Calculated properties

Within PW91, cubic Sn2SrCaO6 (Fm-3m, cubic) is found to have a lowest optical phonon at the zone centre (negative if imaginary) of -219.1 cm⁻¹.
Within DFT-PBEsol, orthorhombic barium titanate (BaTiO3) (Amm2, orthorhombic) (-2.4% biaxial strain parallel to (001)) is found to have a lowest optical phonon at the zone centre (negative if imaginary) of 170.1 cm⁻¹, a mean electronic relative permittivity of 6.061 and a long-wavelength refractive index (mean over directions) of 2.462. Experiment gives unstrained BaTiO3 (P4mm) an electronic permittivity of 5.8 (square of refractive index). Experiment gives unstrained BaTiO3 (orthorhombic, Amm2) a refractive index of 2.395 (at 589 nm, least principal value).
trigonal SnGeSi4 (P3m1, trigonal) (uniaxial strain ε = +1.5% along [1-100]) was studied in DFT-r2SCAN, where its lowest optical phonon at the zone centre (negative if imaginary) equals 63.61 cm⁻¹.
monoclinic Al2SiGeO7 (Cm, monoclinic) was studied in DFT-PBEsol, where its lowest optical phonon at the zone centre (negative if imaginary) equals -45.62 cm⁻¹.
Within PET-OMAD-S (machine-learned potential), rhombohedral AlInAsSb (R3m, rhombohedral) is found to have a lowest optical phonon at the zone centre (negative if imaginary) of 43.32 cm⁻¹.
trigonal In6PAs5 (P3m1, trigonal) (-2.4% biaxial strain parallel to (0001)) was studied in DFT-r2SCAN, where its lowest optical phonon at the zone centre (negative if imaginary) equals 28.32 cm⁻¹.
orthorhombic Ge3Si5 (Amm2, orthorhombic) (-2% biaxial strain parallel to (100)) was studied in SevenNet-0 (machine-learned potential), where its lowest optical phonon at the zone centre (negative if imaginary) equals 96.64 cm⁻¹.
Al4PAs3 (Amm2) was studied in PET-MAD-S 1.6 (machine-learned potential), where its lowest optical phonon at the zone centre (negative if imaginary) equals 75.37 cm⁻¹.
Within DFT-PBE, an isolated sheet of Sb2Se2Te (+1.5% in-plane biaxial strain) is found to have a lowest optical phonon at the zone centre (negative if imaginary) of 42.23 cm⁻¹.
rhombohedral BiSbSe3 (R3m, rhombohedral) was studied in DFT (LDA), where its lowest optical phonon at the zone centre (negative if imaginary) equals 51.61 cm⁻¹.
PdAu (R-3m) was studied in PET-MAD-S 1.6 (machine-learned potential), where its lowest optical phonon at the zone centre (negative if imaginary) equals 92.08 cm⁻¹.
tetragonal TiCoY2O6 (P4/mmm, tetragonal) was studied in MACE-MPA-0 (machine-learned potential), where its lowest optical phonon at the zone centre (negative if imaginary) equals -148.8 cm⁻¹.
Within SevenNet-0 (machine-learned potential), cubic InLu3S4 (Pm-3m, cubic) is found to have a lowest optical phonon at the zone centre (negative if imaginary) of -41.60 cm⁻¹.
Within DFT-PBE, monoclinic AsPO5 (Cc, monoclinic) is found to have a lowest optical phonon at the zone centre (negative if imaginary) of 56.43 cm⁻¹.
rhombohedral In5PAs3Sb (R3m, rhombohedral) was studied in DFT-PBEsol, where its lowest optical phonon at the zone centre (negative if imaginary) equals 27.11 cm⁻¹.
Within DFT-PBEsol, tetragonal NbTaMgO6 (P4_2nm, tetragonal) (+1.5% biaxial strain parallel to (001)) is found to have a lowest optical phonon at the zone centre (negative if imaginary) of -43.78 cm⁻¹, a mean electronic relative permittivity of 5.531, a long-wavelength refractive index (mean over directions) of 2.352 and a birefringence (extraordinary less ordinary index) of 0.098.
Zr2Cr2WRe (C2/m) was studied in DFT-PBEsol, where its lowest optical phonon at the zone centre (negative if imaginary) equals 131.9 cm⁻¹.
Within SevenNet-l3i5 (machine-learned potential), cubic V4ZnCdO8 (F-43m, cubic) is found to have a lowest optical phonon at the zone centre (negative if imaginary) of -106.7 cm⁻¹.
rhombohedral ZnMgO2 (R-3m, rhombohedral) (uniaxial [1-100] strain of +2%, laterally clamped) was studied in PET-OMAD-S (machine-learned potential), where its lowest optical phonon at the zone centre (negative if imaginary) equals 152.4 cm⁻¹.
Within SevenNet-l3i5 (machine-learned potential), tetragonal Al2AgCo (P4/mmm, tetragonal) is found to have a lowest optical phonon at the zone centre (negative if imaginary) of 55.59 cm⁻¹.
A15 IrTi3 (uniaxial [111] strain of -2.4%, laterally clamped) was studied in PET-MAD-S 1.6 (machine-learned potential), where its lowest optical phonon at the zone centre (negative if imaginary) equals 123.9 cm⁻¹.
Within DFT-PBEsol, Na3LiS4 (P-6m2) (-3% uniaxial strain along [0001]) is found to have a lowest optical phonon at the zone centre (negative if imaginary) of -69.71 cm⁻¹.
Within DFT-PBE, hexagonal TiSiC2 (P6_3mc, hexagonal) is found to have a lowest optical phonon at the zone centre (negative if imaginary) of 81.86 cm⁻¹.
Within DFT-PBE, InAg3Li4S4 (P-43m) is found to have a lowest optical phonon at the zone centre (negative if imaginary) of 20.19 cm⁻¹ and a birefringence (extraordinary less ordinary index) of 0.000.